Computed values

the 180° domain wall on (010) in polar orthorhombic (Pca21) HfO2, with the tetragonal pattern kept and the polar layers in register, strained across the polar axis by 0% along a and +3% along b / r2SCAN+rVV10 (remark: not checked against measurements) / domain wall energy 344.2 mJ/m² / change in polarization across the wall, with oxygen staying in its cation tetrahedron 99.9 μC/cm² / excess thickness due to the domain wall 8 pm